First-principles data

Q: What does r²SCAN on r²SCAN+rVV10 geometries give for one triplet O2 molecule in hydrogenated a-SiCN containing 39 atom % H (Si36N22C28H54 supercell) (remark: not checked against measurements; the glass is a bond-switching model; the search can miss sites where the gas takes an electron or reacts)?
A: The barrier to permeation (highest point of the easiest path through the glass, relative to the free gas, median over 5 cells) is 0.44 eV and the barrier to diffusion (highest point of the easiest path through the glass, relative to the lowest site, median over 5 cells) is 0.44 eV.

Task: estimate the PBE0-D3(BJ)/SMD//B3LYP-D4 result for the aqueous cleavage of the Sn-O bond of Sn(OH)3-OSn(OH)3 (a cluster model of SnO2) by acid hydrolysis with H3O⁺ (1 further explicit water, etchant at 1 mol/L, hydrolysis) (remark: this method missed its lab check; the metal has fewer neighbors than in many solids, so may react far more easily than its film; the metal may hold too few waters; with so few waters the separated reactants lie too high, so the etchant seems too reactive; ωB97M-V's barriers on metals are below measured ones; forms with a further bridge, which can be much lower, were left out).
Answer: Gibbs energy barrier at 25 °C (largest rise from the reactants or any minimum reached first) 32.2 kJ/mol and log10 of the Eyring rate per bond in s⁻¹ (25 °C, 1 mol/L of etchant) 7.1

Q: What does ωB97X-D3(BJ) give for the insertion channel of the gas-phase SiH2 + InCl3 reaction leading to In(SiH2Cl)Cl2?
A: The In-Cl distance (reacting bond in the first reactant) is 2.28 Å, the In-Cl Mayer bond order (reacting bond in the first reactant) is 1.06 and the Hirshfeld charge on the In in the first reactant is 0.67 e.

Q: What does rev-vdW-DF2 give for CHCHCHCHCH adsorbed on Si-terminated Mo5Si3(110)?
A: The net Bader charge on the adsorbate is -1.51 e, the work function change on adsorption (one adsorbate per 1.01 nm²) is -0.52 eV and the highest harmonic wavenumber of the adsorbate is 2999 cm-1.

Q: What does RPBE on rescaled r²SCAN geometries give for interstitial O paired with W substituting for Cu in cubic Cu (copper) (space group Fm-3m) (108-site supercell, pair separation 4.11 Å, 1 common host neighbor, O coordinated by 6 Cu) (remark: not checked against measurements)?
A: The binding energy (positive if they attract) is 0.079 eV.

Task: estimate the optB86b-vdW result for a 5-layer stack of BN in Ab Bc Ab Ca Ab stacking (atomic planes listed from the bottom, A/B/C for anions and a/b/c for cations) (remark: not checked against measurements).
Answer: spacing between the facing atomic planes of layers 1 and 2 (from the bottom) 3.258 Å, spacing between the facing atomic planes of layers 2 and 3 (from the bottom) 3.250 Å, spacing between the facing atomic planes of layers 3 and 4 (from the bottom) 3.247 Å and spacing between the facing atomic planes of layers 4 and 5 (from the bottom) 3.255 Å

Q: What does DD-RSH-CAM give for a molybdenum atom occupying a gallium lattice site in corundum-type gallia (remark: this charge state isn't settled)?
A: The distance from the Mo atom to its nearest neighbour, O (charge +3) is 1.78 Å, the displacement of the Mo atom from the lattice site (charge +3) is 0.03 Å, the distance from the Mo atom to its nearest neighbour, O (charge +2) is 1.79 Å, the displacement of the Mo atom from the lattice site (charge +2) is 0.06 Å, the distance from the Mo atom to its nearest neighbour, O (charge +1) is 1.96 Å and the displacement of the Mo atom from the lattice site (charge +1) is 0.05 Å.

Task: estimate the B2GP-PLYP-D3(BJ)//ωB97X-D3(BJ) result for the gas-phase dissociative ionization e⁻ + Ru(cod)(CO) → Ru(cod)⁺ + CO + 2 e⁻ (cod: 1,5-cyclooctadiene) (remark: not checked against measurements).
Answer: thermochemical threshold energy at 0 K 8.26 eV

Task: estimate the HSE06 hybrid DFT result for a cobalt atom occupying a hafnium lattice site in monoclinic HfZrO4 (hafnium zirconate) (space group Pc) (net magnetization 3 μB (q = -2), 2 μB (q = -3)) (remark: from an extrapolated curve; such values missed their lab check).
Answer: relaxation energy (charge -3, from the geometry of charge -2) 0.94 eV and Huang Rhys factor (charge -3, from the geometry of charge -2) 40

Task: estimate the CCSD(T)-corrected RPA+rSE//r²SCAN+rVV10 result for BCl3 on an a-SiO2 surface with an OH density of 4.1 nm⁻² (adsorbed without dissociation, 0.69/nm²) (remark: not checked against measurements; one small patch, and a learned potential made the glass; the surface is metastable, as it has a lower form).
Answer: adsorption energy (negative if bound) -0.73 eV

Q: What does scalar-relativistic r²SCAN give for an isolated system of one neutral boron atom and one neutral indium atom (for the lowest-energy unrestricted determinant found)?
A: The expectation value of S² (0.125 Å apart) is 0.00, the expectation value of S² (0.15 Å apart) is 0.00, the expectation value of S² (0.2 Å apart) is 2.01, the expectation value of S² (0.25 Å apart) is 2.01, the expectation value of S² (0.3 Å apart) is 2.01 and the expectation value of S² (0.35 Å apart) is 2.01.

Task: estimate the scalar-relativistic ωB97M-V result for an isolated system of one neutral chlorine atom and one neutral tungsten atom (b = 0 trajectory on the lowest electronic state found, as a function of relative translational energy) (remark: not checked against measurements; lacks spin-orbit coupling, which matters here).
Answer: distance of closest approach (at 1 eV) 1.723 Å, distance of closest approach (at 3 eV) 1.661 Å, distance of closest approach (at 10 eV) 1.522 Å, distance of closest approach (at 30 eV) 1.324 Å and distance of closest approach (at 100 eV) 1.063 Å

Q: What does PBEsol (partly with r²SCAN force constants) + T-matrix and Boltzmann transport give for O on P's site in zinc-blende BP (space group F-43m) (neutral, 1 unpaired electron, 1e20 defects/cm³) (remark: the same calculation in r2SCAN missed its lab check; leaves out scattering by the defect's spin or reorientation; from a small supercell, whose images affect the defect strongly)?
A: The mean phonon-defect scattering rate from the mass change alone (1.5 THz) is 0.0087 ns⁻¹, the mean phonon-defect scattering rate from the mass change alone (2 THz) is 0.028 ns⁻¹, the mean phonon-defect scattering rate from the mass change alone (3 THz) is 0.14 ns⁻¹, the mean phonon-defect scattering rate from the mass change alone (4 THz) is 0.47 ns⁻¹, the mean phonon-defect scattering rate from the mass change alone (6 THz) is 3.1 ns⁻¹ and the mean phonon-defect scattering rate from the mass change alone (8 THz) is 14 ns⁻¹.

Q: What does optB88-vdW//r²SCAN+rVV10 give for the reaction O-H* + Ru(EtCp)2 → O-Ru(EtCp)* + EtCpH (Ru(EtCp)2 = bis(ethylcyclopentadienyl)ruthenium) at a full inhibitor layer of acetylacetone (enol) (bound by Hacac + OH* → C5H7O2* + H2O; 3.1 per nm²) on a-Ta2O5 (4.7 OH/nm²) (slab cell with a surface area of 1.27 nm²) (remark: not checked against measurements; one patch of a glass that a learned potential made; the slab has a lower form)?
A: The reaction energy (from the separated reactants to the adsorbed products) is 0.58 eV and the reaction energy (from the separated reactants to the separated products) is 1.14 eV.

Task: estimate the CCSD(T)//ωB97X-D3(BJ) result for the electron-induced loss of a singly charged hydrogen cation from gas-phase ZnHF leaving neutral ZnF and 2 free electrons (remark: not checked against measurements).
Answer: thermochemical threshold energy at 0 K 17.08 eV

Task: estimate the r²SCAN-D4//ωB97X-D3(BJ) result for the gas-phase dissociation YH2(OH) → YH2 + OH (remark: not checked against measurements).
Answer: bond dissociation energy at 0 K 5.45 eV

Task: estimate the r²SCAN-D4//ωB97X-D3(BJ) result for the gas-phase dissociative ionization e⁻ + TiCp(OH)3 → Ti(OH)3 + Cp⁺ + 2 e⁻ (remark: not checked against measurements).
Answer: thermochemical threshold energy at 0 K 11.26 eV

Q: What does scalar-relativistic Hartree-Fock give for a single gas-phase pair of neutral In atoms (lowest electronic state found, relative to the separated-atom limit) (remark: not checked against measurements)?
A: The interaction energy (2.4 Å apart) is 0.523 eV and the interaction energy (2.6 Å apart) is -0.055 eV.

Task: estimate the ωB97M-V/C-PCM//B3LYP-D4 result for HCl attack on an In(OH)F(H2O)-OIn(OH)2(H2O) cluster representing In2O3 with In–O bond rupture in aqueous medium (3 more waters included explicitly, 1 mol dm⁻³ etchant with its components already associated, metal first takes up the new ligand) (remark: this method missed its lab check; the metal has fewer neighbors than in many solids, so may react far more easily than its film; the metal may hold too few waters; ωB97M-V's barriers on metals are below measured ones; forms with a further bridge, which can be much lower, were left out).
Answer: Gibbs energy barrier at 25 °C (largest rise from the reactants or any minimum reached first) 60.5 kJ/mol and log10 of the Eyring rate per bond in s⁻¹ (25 °C, 1 mol/L of preassociated etchant) 2.2

Task: estimate the RPBE result for interstitial C at the coincidence interface of Al3Sc(111) with N-terminated WC-type TaN(0001) (one solute atom per 0.87 nm², matched at 1:4 surface cells, rotated by 0°, TaN strained by -1.6% and -1.6%) (remark: the same calculation in r2SCAN missed its lab check; an idealized interface, with no sites tried inside the TaN; the conductor would break within itself first; the fracture surfaces are metastable).
Answer: Rice-Wang change in the work of separation per solute atom (negative if embrittling) (solute on the Al3Sc fracture surface) -0.81 eV

Q: What does DFT (PBEsol) give for Pt on Ru's site in hcp Ru (space group P63/mmc) (remark: this method missed its lab check)?
A: The relaxation volume is 1.5 Å³, the slope of the formation energy with tensile biaxial strain in the (001) plane is -39 meV/% and the slope of the formation energy with tensile strain under uniaxial stress along [100] is -14 meV/%.

Q: What does LAK on r²SCAN geometries give for a Zn atom (bonded to 4 O at 1.92 to 2.04 Å) in amorphous In-Zn oxide (In:Zn = 1:1) (defect-free, quenched sample 1) (remark: such values missed their lab check; a learned potential made the glass)?
A: The quadrupole coupling C_Q of ⁶⁷Zn is 18.7 MHz.

Q: What does HSE06 (partly with r²SCAN force constants) + T-matrix and Boltzmann transport give for a fluorine atom occupying a carbon lattice site in 4H-carborundum (4H polytype, hexagonal (h) C site, neutral, 1 unpaired electron, F relaxed off the site, averaged over directions) (remark: the same calculation in r2SCAN missed its lab check; leaves out scattering by the defect's spin or reorientation; may not be converged in the phonon mesh; from a small supercell, whose images affect the defect strongly; rough, as a distortion around the defect is nearly unstable)?
A: The lattice thermal conductivity at 300 K (1e17 defects/cm³) is 467 W/(m K), the lattice thermal conductivity at 300 K (1e18 defects/cm³) is 437 W/(m K), the lattice thermal conductivity at 300 K (1e19 defects/cm³) is 321 W/(m K) and the lattice thermal conductivity at 300 K (1e20 defects/cm³) is 157 W/(m K).

Q: What does PBE0-D3(BJ)//ωB97X-D3(BJ) give for gaseous IF7 (name: iodine heptafluoride) (remark: not checked against measurements)?
A: The vertical ionization energy is 13.66 eV, the adiabatic ionization energy (the cation is in loosely held pieces) is 11.77 eV, the vertical electron affinity is 3.69 eV, the adiabatic electron affinity is 4.95 eV and the anion vertical detachment energy is 5.70 eV.